First-principles data

When K2V2O5 (C2/m, #12) is calculated with r²SCAN+U shifted to the HSE06 gap, the refractive index at 589 nm (along b) is 1.92, the refractive index at 589 nm (nearly perpendicular to the bc plane) is 1.94 and the refractive index at 589 nm (at 9° from c) is 2.00. We ran r²SCAN+rVV10 shifted to the HSE06 gap on RuOBr2 (Immm, #71) and found that its refractive index at 589 nm (along a) is 7.21, its refractive index at 589 nm (along b) is 3.07 and its refractive index at 589 nm (along c) is 2.99. We ran r²SCAN+U shifted to the HSE06 gap on BaGeMoO5 (C2/c, #15) and found that its refractive index at 589 nm (along c) is 0.50, its refractive index at 589 nm (perpendicular to the bc plane) is 2.04 and its refractive index at 589 nm (along b) is 2.04. We ran r²SCAN shifted to the HSE06 gap on Au2F5 (P-1) and found that its refractive index at 589 nm (at 34° from a) is 2.14, its refractive index at 589 nm (at 35° from c) is 2.65 and its refractive index at 589 nm (at 57° from a) is 3.06. We ran r²SCAN+rVV10 shifted to the HSE06 gap on Fr2HgPo2 (C2/m, #12) and found that its refractive index at 589 nm (at 23° from c) is 2.42, its refractive index at 589 nm (along b) is 2.62 and its refractive index at 589 nm (at 40° from a) is 3.54. We ran r²SCAN+rVV10 shifted to the HSE06 gap on ordered Mg0.5Hg0.5Se (Pna2_1, #33) and found that its refractive index at 589 nm (along a) is 2.78, its refractive index at 589 nm (along b) is 2.80 and its refractive index at 589 nm (along c) is 2.83. We ran r²SCAN+rVV10 shifted to the HSE06 gap on C2H5Cl (P2_1/c, #14) and found that its refractive index at 589 nm (at 55° from c) is 1.54, its refractive index at 589 nm (along b) is 1.58 and its refractive index at 589 nm (at 22° from a) is 1.66. When Cd3Ga2Cl8 (C2/m, #12) is calculated with r²SCAN+rVV10 shifted to the HSE06 gap, the refractive index at 589 nm (at 10° from c) is 1.97, the refractive index at 589 nm (along b) is 1.98 and the refractive index at 589 nm (nearly perpendicular to the bc plane) is 1.98.